{"compound": "a single Al adatom on Ru(0001), with a full layer of H in fcc hollows", "method": "transition-state theory on rev-vdW-DF2 with r2SCAN+rVV10's prefactor", "remark": "the same calculation in r2SCAN+rVV10 missed its lab check on barriers", "surface-diffusion hop rate per path, lowest-barrier direction, 25 °C [s⁻¹]": 1.2e+10, "surface-diffusion hop rate per path, lowest-barrier direction, 100 °C [s⁻¹]": 5.5e+10, "surface-diffusion hop rate per path, lowest-barrier direction, 250 °C [s⁻¹]": 3e+11, "surface-diffusion hop rate per path, lowest-barrier direction, 400 °C [s⁻¹]": 7.7e+11}
{"compound": "a single Cu adatom on Cu(100) with W in a quarter of its top layer", "method": "transition-state theory on PBEsol", "remark": "not checked against measurements; the added element's arrangement is assumed", "surface-diffusion hop rate per path, lowest-barrier direction, 25 °C [s⁻¹]": 4600, "surface-diffusion hop rate per path, lowest-barrier direction, 100 °C [s⁻¹]": 280000, "surface-diffusion hop rate per path, lowest-barrier direction, 250 °C [s⁻¹]": 3.1e+07, "surface-diffusion hop rate per path, lowest-barrier direction, 400 °C [s⁻¹]": 4.3e+08}
{"compound": "isolated Ru adatom on Ir(111)", "method": "transition-state theory on r2SCAN+rVV10", "remark": "this method missed its lab check on barriers; functionals disagree on its spin", "surface-diffusion hop rate per path, lowest-barrier direction, 25 °C [s⁻¹]": 1.5e+08, "surface-diffusion hop rate per path, lowest-barrier direction, 100 °C [s⁻¹]": 1e+09, "surface-diffusion hop rate per path, lowest-barrier direction, 250 °C [s⁻¹]": 9.4e+09, "surface-diffusion hop rate per path, lowest-barrier direction, 400 °C [s⁻¹]": 3.2e+10}
{"compound": "a single Cu adatom on two layers of pseudomorphic Nb on W(110)", "method": "transition-state theory on PBEsol with r2SCAN+rVV10's prefactor", "remark": "not checked against measurements; the added element's arrangement is assumed", "surface-diffusion hop rate per path, lowest-barrier direction, 25 °C [s⁻¹]": 2.8e+07, "surface-diffusion hop rate per path, lowest-barrier direction, 100 °C [s⁻¹]": 2.4e+08, "surface-diffusion hop rate per path, lowest-barrier direction, 250 °C [s⁻¹]": 2.7e+09, "surface-diffusion hop rate per path, lowest-barrier direction, 400 °C [s⁻¹]": 1.1e+10}
{"compound": "a single Ru adatom on Mo(110) with Pt in a quarter of its top layer", "method": "transition-state theory on RPBE with r2SCAN+rVV10's prefactor", "remark": "not checked against measurements; the added element's arrangement is assumed", "surface-diffusion hop rate per path, lowest-barrier direction, 25 °C [s⁻¹]": 1.3e-05, "surface-diffusion hop rate per path, lowest-barrier direction, 100 °C [s⁻¹]": 0.034, "surface-diffusion hop rate per path, lowest-barrier direction, 250 °C [s⁻¹]": 280, "surface-diffusion hop rate per path, lowest-barrier direction, 400 °C [s⁻¹]": 40000}
{"compound": "single Ru adatom on Co(0001) with Zr in a quarter of its top layer", "method": "transition-state theory on RPBE", "remark": "not checked against measurements; the added element's arrangement is assumed", "surface-diffusion hop rate per path, lowest-barrier direction, 25 °C [s⁻¹]": 0.077, "surface-diffusion hop rate per path, lowest-barrier direction, 100 °C [s⁻¹]": 47, "surface-diffusion hop rate per path, lowest-barrier direction, 250 °C [s⁻¹]": 71000, "surface-diffusion hop rate per path, lowest-barrier direction, 400 °C [s⁻¹]": 4.1e+06}
{"compound": "isolated Cu adatom on Ta(110) under 3% biaxial compressive strain", "method": "transition-state theory on RPBE with r2SCAN+rVV10's prefactor", "remark": "not checked against measurements", "surface-diffusion hop rate per path, lowest-barrier direction, 25 °C [s⁻¹]": 3.5e+07, "surface-diffusion hop rate per path, lowest-barrier direction, 100 °C [s⁻¹]": 2.9e+08, "surface-diffusion hop rate per path, lowest-barrier direction, 250 °C [s⁻¹]": 3.2e+09, "surface-diffusion hop rate per path, lowest-barrier direction, 400 °C [s⁻¹]": 1.2e+10}
{"compound": "a single Cu adatom on Rh(111) under 1.5% of biaxial tension", "method": "transition-state theory on PBEsol", "remark": "not checked against measurements", "surface-diffusion hop rate per path, lowest-barrier direction, 25 °C [s⁻¹]": 1.6e+10, "surface-diffusion hop rate per path, lowest-barrier direction, 100 °C [s⁻¹]": 4.2e+10}
{"compound": "isolated Au adatom on Pt(111)", "method": "transition-state theory on PBEsol with r2SCAN+rVV10's prefactor", "remark": "the same calculation in r2SCAN+rVV10 missed its lab check on barriers", "surface-diffusion hop rate per path, lowest-barrier direction, 25 °C [s⁻¹]": 4.6e+08, "surface-diffusion hop rate per path, lowest-barrier direction, 100 °C [s⁻¹]": 2.3e+09, "surface-diffusion hop rate per path, lowest-barrier direction, 250 °C [s⁻¹]": 1.5e+10, "surface-diffusion hop rate per path, lowest-barrier direction, 400 °C [s⁻¹]": 4.1e+10}
{"compound": "a single Ru adatom on Ti(0001) under 1.5% of biaxial tension", "method": "transition-state theory on r2SCAN+rVV10 with PBEsol's prefactor", "remark": "not checked against measurements", "surface-diffusion hop rate per path, lowest-barrier direction, 25 °C [s⁻¹]": 1.3e+09, "surface-diffusion hop rate per path, lowest-barrier direction, 100 °C [s⁻¹]": 6e+09, "surface-diffusion hop rate per path, lowest-barrier direction, 250 °C [s⁻¹]": 3.3e+10, "surface-diffusion hop rate per path, lowest-barrier direction, 400 °C [s⁻¹]": 8.7e+10}
{"compound": "single nickel adatom on the clean (001) face of tetragonal W2N isostructural with β-Mo2N", "method": "transition-state theory on r2SCAN+rVV10 with rev-vdW-DF2's prefactor", "remark": "this method missed its lab check on barriers; the adatom is metastable, as it's lower once it enters or rearranges the surface; the slab's magnetism may be an artefact; the surface is metastable, as it has a lower form", "surface-diffusion hop rate per path, lowest-barrier direction, 25 °C [s⁻¹]": 1.3e-07, "surface-diffusion hop rate per path, lowest-barrier direction, 100 °C [s⁻¹]": 0.00089, "surface-diffusion hop rate per path, lowest-barrier direction, 250 °C [s⁻¹]": 22, "surface-diffusion hop rate per path, lowest-barrier direction, 400 °C [s⁻¹]": 5800}
{"compound": "single H adatom on bare Ti-terminated TiN(111)", "method": "transition-state theory on r2SCAN+rVV10 with rev-vdW-DF2's prefactor", "remark": "this method missed its lab check on barriers; the program warned about an electronic state; the slab's magnetism may be an artefact", "surface-diffusion hop rate per path, lowest-barrier direction, 25 °C [s⁻¹]": 7e+06, "surface-diffusion hop rate per path, lowest-barrier direction, 100 °C [s⁻¹]": 1.3e+08, "surface-diffusion hop rate per path, lowest-barrier direction, 250 °C [s⁻¹]": 4e+09, "surface-diffusion hop rate per path, lowest-barrier direction, 400 °C [s⁻¹]": 2.7e+10}